Crystal & Symmetry & System & Functional & Remark & Result & lab value \\
\hline
Pb3Hg2Te5 & C2/m & +2.4% biaxial strain in the (100) plane & DFT (PBEsol) & - & longest Pb–X distance (X = first-shell neighbor) 3.216 angstrom; out-of-plane strain ε⊥ for the (100) orientation -3.013 % & - \\
MnFeCo3Ni3 & P-4m2 & at 3 GPa & DFT (PBEsol) & - & atomic volume 10.4 A^3/atom & - \\
cubic BaF2 & - & - & DFT (PBE) & - & ρ_calc 4.796 g/cm^3 & density 4.88 g/cm³ (single crystal) \\
GeSiO4 & P312 & - & PBE0 & - & theoretical smallest direct gap 7.121 eV & - \\
Cd5S4Se & Cm & - & AM05 & - & hole effective mass (harmonic mean over directions) 0.293 m₀ & - \\
Mg2InVO6 & Cc & +1% biaxial strain in the (001) plane & WC & - & theoretical smallest direct gap 2.087 eV & - \\
Zr3W3C5 & Cm & - & MACE-MPA-0 (machine-learned potential) & - & formation energy -0.50 eV/atom & - \\
HfZr2TiO8 & C222 & - & DFT (PBEsol) & - & longest Ti–X distance (X = first-shell neighbor) 2.018 angstrom & - \\
BaSrDyTaO6 & F-43m & - & hybrid DFT (HSE06) & - & magnetic moment per atom 0.50 μ_B/atom & - \\
Cd3BeSe3Te & P3m1 & - & DFT (PBEsol) & doubtful & ⟨ε∞⟩ 7.767; orientationally averaged refractive index in the long-wavelength limit 2.787 & - \\
InGaAlN3 & I4mm & - & SevenNet-0 (machine-learned potential) & without LO-TO splitting & maximum zone-center phonon frequency (no LO-TO splitting) 651 cm-1 & - \\
Cs3La3Si2Br4 & Cc & - & DFT (PBE) & without LO-TO splitting & maximum zone-center phonon frequency (no LO-TO splitting) 287 cm-1 & - \\
Ge2SSe3 & C2 & - & DFT (r2SCAN) & - & unit cell dimension a 8.320 angstrom; cell parameter along the b axis 9.407 angstrom; unit-cell parameter c 8.325 angstrom; ρ_calc 4.224 g/cm^3; average nearest-neighbour interatomic distance 2.314 angstrom; conventional unit-cell parameter β 91.05 degrees & - \\
Fe3Co5 & Pmm2 & - & DFT (PBE) & - & longest Fe–X distance (X = first-shell neighbor) 2.468 angstrom & - \\
TiTa7Al2C6 & P3m1 & -0.5% biaxial strain in the (0001) plane & DFT (r2SCAN) & - & theoretical bandgap energy 0.00 eV & - \\
HfTiSn2O8 & P3m1 & +1.5% uniaxial strain along [0001] & DFT (PBEsol) & - & hole effective mass (harmonic mean over directions) 2.939 m₀; strain energy 1.080 meV per atom; uniaxial tensile stress (negative in compression) 0.825 GPa & - \\
WReS4 & P-6m2 & at 3 GPa & rev-vdW-DF2 & - & change in cell volume -5.642 % & - \\
In2GaAlN4 & Pm & -1% uniaxial strain along [001] & HSE06@PBE & - & theoretical bandgap energy 1.71 eV & - \\
SrC2N2Se2 & C2/c & -1.2% uniaxial strain along [001] & DFT (PBEsol) & - & strain energy 0.395 meV per atom; uniaxial tensile stress (negative in compression) -0.465 GPa & - \\
Pb2HfSnO6 & I4mm & at 6 GPa & HSE06@PBE & - & theoretical smallest direct gap 3.784 eV & - \\
NaBiTi2O6 & R3 & +1.6% uniaxial strain along [0001] & DFT (r2SCAN) & - & ε(0) 72.8 & unstrained Bi0.5Na0.5TiO3 (alloy, perovskite, rhombohedral, R3c): static permittivity 705 (ceramic, 298 K, at 100 kHz, 95% dense, LCR meter) \\
Ti2CuAl & P3m1 & - & SevenNet-0 (machine-learned potential) & - & isotropic shear modulus μ (Hill approximation) 17.72 GPa; E_Hill 50.47 GPa; elastic modulus C11 122.9 GPa; elastic modulus C12 101.2 GPa; elastic modulus C13 99.32 GPa; elastic modulus C33 161.6 GPa & - \\
SnZnS2 & R3m & -2.4% biaxial strain in the (0001) plane & rev-vdW-DF2 & - & unit cell dimension a 3.742 angstrom; ρ_calc 4.314 g/cm^3; average nearest-neighbour interatomic distance 2.416 angstrom; shortest S nearest-neighbour distance 2.237 angstrom; longest S–X distance (X = first-shell neighbor) 2.595 angstrom & - \\
H2PbFe2As2O10 & C2/m & spins alternating (110) planes & HSEsol & - & magnetic moment per atom 0.00 μ_B/atom & - \\